## P on the Si site near the interface of SiO2 on Si3N4, 0.9 Å into the amorphous SiO2 from interface 2, at a site bonded to 1 N + 3 O
hybrid DFT (HSE06) results
remark: one site in one model; this method missed its lab check
Fermi contact term of the P-31 hyperfine interaction on the highest-spin-density atom, charge state 0: 3315.3 MHz